DFT-r2SCAN run on Ga2BO3(BO3) [No. 1] finished: density ρ = 3.08 g/cc, atomization energy per atom = 5.77 eV per atom
rev-vdW-DF2 run on monoclinic InSe [C2/m] finished: cell volume per atom = 26.7 Å3/atom